{"formula": "initially bare Ru(10-10), after adsorbing 13.1 H per nm²", "case": "0.92 nm² cell", "xc": "r2SCAN+rVV10", "remark": "from a provisional projection; r2SCAN+rVV10's magnetism here may be an artefact", "⟨ICOHP⟩ of intact Ru–Ru back bonds, before modification, surface Ru sites taking up 1 added H [eV]": -1.56, "back-bond strength as mean ICOHP after modification, intact Ru–Ru bonds of surface Ru bonded to 1 added H [eV]": -1.52}